{"compound": "GaInTe3(010) slab", "space_group": "No. 9", "system": "12.8 Å film", "method": "SCAN+rVV10", "remark": "doubtful: it includes the strain energy of another functional's geometry", "surface energy per unit area [J m-2]": 0.35}